Calculated properties

1. CdHgZn₂S₄ (cadmium mercury zinc sulfide) (space group #39): PBEsol cell volume per atom 22 A^3/atom
2. intermetallic FeCo₂Sn (space group #123): LDA (remark: doubtful: it relaxed to a cell whose proportions differ from the given one's by over 8%) orbital magnetic moment of the most magnetic element 0.111 μ_B
3. LaMoN3 (space group P21/m), +2% biaxial strain in the (001) plane: PBEsol strain-induced change in total energy 7.854 meV/atom, mean in-plane stress σ_∥ (positive = tensile) 3.868 GPa
4. SnTiH6 (space group Fm-3m): SevenNet-0 (machine-learned potential) softest optical mode frequency at q = 0 (negative if unstable) -147.5 cm-1
5. MgV₂S₄ (magnesium vanadium sulfide) (space group #227), spins tetrahedral: PBEsol average nearest-neighbor distance ⟨d_NN⟩ 2.403 Å
6. Br₂Cl₄KSbZn (space group #5): r2SCAN+rVV10 (remark: doubtful) m_e* 1.09 m0
7. hawleyite (cadmium(II) sulfide), +3% uniaxial strain along [110], other dimensions held: mBJ hole effective mass (harmonic mean over directions) 0.575 m0; vs experiment: unstrained CdS (wurtzite, P63mc): hole mass = 0.8 m_e
8. SrN₆ (strontium nitride) (space group #11), +0.5% uniaxial strain along [100]: PBEsol+D3(BJ) computed E_g 3.8 eV